Calculated properties

1. cubic CdS (110) with a rhombohedral RbPrSe₂ (101̄1) overlayer: r2SCAN+rVV10 work per unit area to separate the interface into two free surfaces 0.44 J m⁻², shortest film–substrate distance 2.63 Å, interface dipole potential -1.41 eV